DFT results

1. Ba3Ru2SnO9 [Cmmm]: HSEsol magnetic moment per atom 0.3 μ_B/atom
2. NbCrN2 [P-6m2], on the lattice of NbVN2: DFT (PBEsol) magnetic moment per atom 0.2 μ_B/atom